Computed values

the gas-phase dissociative ionization e⁻ + AsHPh → AsPh + H⁺ + 2 e⁻ by CCSD(T)//ωB97X-D3(BJ) (remark: not checked against measurements) -> reaction threshold energy from thermochemistry at 0 K 16.49 eV
tetragonal Ru2LaAs2 in I4/mmm, #139, relaxed using the r2SCAN functional by LAK + Boltzmann transport with a constant mean free path (remark: the same calculation in r2SCAN missed its lab check; so anisotropic that a polycrystal's value can lie far from the mean) -> initial slope dρ_H/dB of the ordinary Hall resistivity for B ∥ a at 295 K (negative if electron-like) 1.90 ×10⁻¹⁰ m³/C, ordinary Hall coefficient R0 in the low-field limit (T = 295 K, H ∥ c, negative for electrons) -4.86 ×10⁻¹⁰ m³/C, ordinary Hall coefficient R0 in the weak-field limit at 295 K, averaged over directions (negative for electron-like carriers) -0.352 ×10⁻¹⁰ m³/C
methylated amorphous SiO2 (a model of SiOCH), with 2.8 Si-CH3 and 1.4 OH per nm², bis(cyclopentadienyl)ruthenium adsorbed on a full inhibitor layer of acetic acid (bound by AcOH + OH* → C2H3O2* + H2O; 0.7 per nm²), 1.45 nm² cell, gas at 10 Pa by transition-state theory on r²SCAN+rVV10 (remark: not checked against measurements; one patch of a glass that a learned potential made; the slab may have a lower form; with estimated vibrations) -> log10 of the equilibrium fractional coverage of the molecular (non-dissociated) precursor state at 250 °C, ignoring its reactions -7.7
CCCC adsorbed at the Al-terminated γ-TiAl(110) surface by rev-vdW-DF2 -> shortest adsorbate-to-substrate C–Ti bond distance 2.02 Å, shortest adsorbate-to-substrate C–Al bond distance 1.98 Å, maximum C–C bond distance in the adsorbate 1.41 Å
H2 adsorbed on TiN(111) with a full monolayer of NH at the next N lattice sites, molecular adsorption, coverage 1.08 nm⁻² by r²SCAN+rVV10 (remark: an idealized termination) -> deformation energy of the surface 0.00 eV, adsorbate preparation energy 0.00 eV, adsorbate-surface interaction energy E_int at the adsorbed geometry -0.06 eV, nonlocal dispersion contribution to the adsorption energy -0.04 eV, ZPE change on adsorption 0.05 eV, harmonic wavenumber of the highest-frequency adsorbate mode 4373 cm⁻¹
amorphous InGaZnO4 with a low mass density of 5.53 g cm⁻³, Zn atom (neighbours O at 1.80, 1.82 and 2.12 Å; nearest metal Zn at 2.80 Å; 2.61 Å from the defect) at an O vacancy (charge +1; the missing O was bonded to 2 Ga and 2 Zn; nearest metals Zn at 1.8 Å, Ga at 2.1 Å, Ga at 2.4 Å, Zn at 2.6 Å and Ga at 3.1 Å) by r²SCAN (remark: not checked against measurements; a learned potential made the glass; the isotropic part lacks core polarization; this form is never the stable one in HSE06) -> ⁶⁷Zn Fermi contact coupling constant -7.2 MHz, ⁶⁷Zn hyperfine coupling Axx (smallest-magnitude principal value) -6.6 MHz, intermediate-magnitude principal component of the zinc-67 hyperfine interaction -6.7 MHz, principal ⁶⁷Zn hyperfine coupling constant of largest magnitude -8.2 MHz
F⁻ attack on a Si(OSiH3)F2-OSiH3 cluster representing SiO2 with Si–O bond rupture in aqueous medium, with 3 extra explicit water molecules and 1 M etchant, via an associative route by PBE0-D3(BJ)/SMD//B3LYP-D4 (remark: this method missed its lab check) -> ΔG‡(25 °C, largest rise from reactants or any earlier minimum) 53.1 kJ/mol, log10 of the Eyring rate constant per bond (s⁻¹) at 25 °C and 1 M etchant 3.5
interstitial C at the coincidence interface of tetragonal MoSi2(110) with bcc Ta(110), A = 1.06 nm² per solute, coincidence lattice of 3:7 surface meshes, azimuthal rotation 24.7°, Ta strained by 1.4% and -3.1% by RPBE (remark: not checked against measurements; an idealized interface, with no sites tried inside the Ta) -> energy of the solute at its most stable segregation site minus that at an interstitial site in bulk MoSi2 -4.56 eV
gas-phase reaction Zr(iBu)Cl3 → ZrHCl3 + Me2C=CH2 by ωB97M(2)//PBE0-D3(BJ) (remark: not checked against measurements) -> ΔH_rxn at 298 K 128.9 kJ/mol
freestanding (001)-oriented film of TiO2 in the α-PbO2 structure (Pbcn, 6 cation layers thick), indexed with a = 4.5 Å, b = 5.5 Å, c = 4.9 Å, no adsorbates by HSE06 on r²SCAN+rVV10 geometries (remark: not checked against measurements; the k-mesh can miss a band edge) -> mean ionization potential (IP) of the top and bottom surfaces 8.00 eV, electron affinity referenced to the mean vacuum level of the two surfaces 3.90 eV, computed energy gap (counting any surface states) 4.10 eV
layered hexagonal AlN with Si donors on 12.5% of the cation sublattice and compensating metal-site vacancies on 4.17% of it, flat layers imposed, 0 GPa, Al40Si6N48 quasirandom supercell, single configuration by r²SCAN+rVV10 (remark: the same calculation in HSE06 missed its lab check) -> computed energy gap (counting any defect levels) 3.77 eV
C7H6O3(aq), singlet, protonated at carboxyl O and phenolic O; ligand, in any protonation state: salicylate by B3LYP-D4/C-PCM with no outer waters -> oxygen–hydrogen bond length for the most positive hydrogen 0.976 Å, zero-point vibrational energy 313.2 kJ/mol
bare Ru(0001), reaction Hf(NMe2)4 → Hf(NMe2)3* + NMe2* (Hf(NMe2)4 = tetrakis(dimethylamido)hafnium) at a full inhibitor layer of methanesulfonic acid (bound by MeSO3H → CH3SO3* + ½ H2; 5.7 per nm²), 1.57 nm² cell by optB88-vdW//r²SCAN+rVV10 (remark: not checked against measurements; a structure isn't fully relaxed; an inhibitor lifts off the surface, over an unknown barrier; from a constrained structure, not a true saddle; includes a rearrangement of the surface; the inhibitors move aside, over an unknown barrier) -> ETS − E(separated reactants) 3.02 eV, activation barrier relative to the adsorbed state 3.88 eV, change in transition-state energy due to the inhibitor (inhibited − uninhibited, most favorable site on each) 5.58 eV
Fd-3m Ge with [Sn_Ge] = 1.4×10²¹ cm⁻³ (3.12% of lattice sites), periodic neutral impurities, r2SCAN lattice of the undoped host, spin-orbit coupling neglected, conduction band minimum taken at the L point by TASK on r²SCAN geometries (remark: not checked against measurements) -> CBM-referenced Gamma-valley energy of the dopant-free host -0.077 eV, Gamma-valley energy shift with respect to the CB edge due to doping 0.023 eV, energy of the conduction-band valley 0.81 of the way from the zone centre to X in the undoped crystal, measured from the conduction-band edge 0.439 eV, Δ(E_valley − Ec), doped minus undoped, for the CB valley at 0.81 of Γ→X -0.039 eV
wurtzite AlN with B on 8.33% of the cation sites, (0001) film at +3% biaxial strain, one quasi-random Al44B4N48 cell by GGA-PBEsol (remark: the same calculation in r2SCAN+rVV10 missed its lab check) -> thickness coupling coefficient kt² 16.3 %
GaAs in F-43m, ordered alloy with Si on 1 of 8 As sites, neutral Ga8As7Si cell of symmetry F-43m, in tension along [111], other stresses relaxed by r²SCAN -> lateral strain ε_lat normal to the plane containing the load axis and [1-10] at 1% longitudinal tensile strain -0.2 %, lateral strain ε_lat normal to the plane containing the load axis and [1-10] at 2.5% longitudinal tensile strain -0.6 %, lateral strain ε_lat normal to the plane containing the load axis and [1-10] at 5% longitudinal tensile strain -1.0 %, lateral strain ε_lat normal to the plane containing the load axis and [1-10] at 7.5% longitudinal tensile strain -1.4 %, lateral strain ε_lat normal to the plane containing the load axis and [1-10] at 10% longitudinal tensile strain -1.6 %, lateral strain ε_lat normal to the plane containing the load axis and [1-10] at 12.5% longitudinal tensile strain -1.9 %
the gas-phase dissociative ionization e⁻ + SnCl3(NC4H8) → SnCl2(NC4H8) + Cl⁺ + 2 e⁻, ligand: pyrrolidino by ωB97M-V//ωB97X-D3(BJ) (remark: not checked against measurements) -> reaction threshold energy from thermochemistry at 0 K 16.16 eV
gas-phase NbO⁺ production via e⁻ + NbO(NH2) → NbO⁺ + NH2 + 2e⁻ by ωB97M-V//ωB97X-D3(BJ) (remark: not checked against measurements) -> reaction threshold energy from thermochemistry at 0 K 10.64 eV
dissociative ionization of gas-phase ScCl2I by electron impact to give ScCl2⁺ + I + 2e⁻ by CCSD(T)//ωB97X-D3(BJ) (remark: not checked against measurements) -> reaction threshold energy from thermochemistry at 0 K 10.85 eV
clean GaN(10-10), reaction Mg (adatom) + Ga (top layer) → Mg (top layer) + Ga (adatom) (an adatom's exchange into the top layer), 1.32 nm² cell by ωB97M-V//r²SCAN+rVV10 (remark: not checked against measurements) -> activation barrier 0.68 eV, ΔE‡_rev 1.80 eV
Al_Hf–V_O pair at the 180° domain wall lying in the (100) plane of the polar o-phase (Pca2₁) of HfO2, with the tetragonal pattern reversed and the polar layers in register, charge +1, defect at (0, 0, 0) and (-0.25, -0.25, -0.25) of the non-polar parent's cell, 3-fold O site, one defect per 51 Å² of wall by r²SCAN+rVV10 (remark: the defect changes its form as the wall passes) -> distance from Al to its nearest bonded neighbor in the preferred domain 1.80 Å, net atomic charge of Al from Bader analysis, preferred domain 2.58 e
zb-AlN:Zn,Si with Zn on 25% and Si on 25% of cation sites, 0 GPa, Al24Zn12Si12N48 quasirandom supercell, single configuration by r²SCAN (remark: not checked against measurements) -> a-axis lattice parameter 4.368 Å
Al + Pt system (two neutral atoms in free space), lowest-energy electronic state found by scalar-relativistic r²SCAN -> energy of the HOMO with the atoms 1.2 Å apart -4.18 eV, energy of the HOMO with the atoms 1.3 Å apart -4.26 eV, energy of the HOMO with the atoms 1.4 Å apart -4.43 eV, energy of the HOMO with the atoms 1.5 Å apart -4.62 eV, energy of the HOMO with the atoms 1.6 Å apart -4.77 eV, energy of the HOMO with the atoms 1.8 Å apart -5.00 eV
F-43m SiGe host with antimony incorporated at 1.56% of the silicon lattice positions (3.7×10²⁰ cm⁻³), non-SOC calculation, ordered alloy host at its undoped r2SCAN lattice constants, periodic neutral impurity array by r²SCAN (remark: not checked against measurements) -> EF − EC 0.147 eV